First-principles data

- the gas-phase silylation Ru(CH3)Cp(CO)2 + SiH4 → Ru(SiH3)(CH3)(CO)2 + CpH: ωB97X-D3(BJ) reaction entropy ΔS_r (298 K, 1 bar) 62.2 J/(mol K), ZPE contribution to the enthalpy of reaction -0.3 kJ mol⁻¹
- a-InGaZnO₄ at a low density of 4.75 g/cm³, O atom (bonded to 2 In and 2 Zn at 1.99 to 2.24 Å), sample 7, generated by quenching, no defect introduced: r2SCAN with semicore states (remark: such values missed their lab check; a learned potential made the glass; the sign means little, as η is near 1) nuclear quadrupole coupling constant C_Q of ¹⁷O -1.40 MHz